Calculated properties

compound	symmetry	system	method	remark	result	observed
Rh2Al9	P21/c	(001) surface, 4.3 Å film	PBEsol	-	DOS within ~0.2 eV of E_F 0.522 states/eV per atom	-
chalcopyrite cadmium germanium phosphide	-	-	HSE06@PBE	-	computed bandgap energy 1.56 eV	band gap = 1.72 eV (chalcopyrite)
cobalt aluminide (CoAl)	C2/m, no. 12	(010) facet, 7.7 Å thick layer	PBE	-	computed bandgap energy 0.00 eV	bulk CoAl (Pm-3m): band gap = 0 eV (metallic, no gap)
In₂Ga₃N₂As₃	Imm2, no. 44	(100) facet, 5.8 Å thick layer	LDA	doubtful: it includes the strain energy of another functional's geometry	surface energy per unit area 0.88 J m⁻²	-
tungsten (W)	Im-3m, no. 229	(110) facet, 8.9 Å thick layer	WC	doubtful: it includes the strain energy of another functional's geometry	surface energy per unit area 3.52 J m⁻²	W (Im-3m): mean surface energy = 2.8 J/m² (crystal-vapor)
InGaAl2N4	Pm	neutral In-on-Ga antisite, 32-atom cell, from the pure elements	BLYP	doubtful: it includes the strain energy of another functional's geometry	defect formation enthalpy ΔH_f 2.02 eV	-
Zn3SSe2	P3m1	(11-20) surface, 4.0 Å film	HSE06@PBE	-	electron affinity χ 3.14 eV	-
zircon-type yttrium arsenate	-	(110) facet, 10.0 Å thick layer	SevenNet-l3i5 (machine-learned potential)	-	surface energy per unit area 0.78 J m⁻²	-
ordered In₀.₅Ga₀.₃₇₅Al₀.₁₂₅N	Pm, no. 6	-	PBE	-	unit-cell edge length a 8.007 Å; lattice parameter b 3.370 Å; lattice parameter c 8.098 Å	-
SnGeSi₄	P3m1, no. 156	-	PET-OMat-S (machine-learned potential)	-	lowest optical phonon frequency at Γ (imaginary shown as negative) 58.82 cm⁻¹	-
SrGaAl	P-6m2	-	PBEsol	-	DOS within ~0.2 eV of E_F 0.537 states/eV per atom; ⟨v_F⟩ 4.729 10⁵ m/s	-
ordered In₀.₅Ga₀.₅Se	P-3m1, no. 164	atomically thin sheet, number of layers: 3	LDA	doubtful	electron affinity χ 5.08 eV	-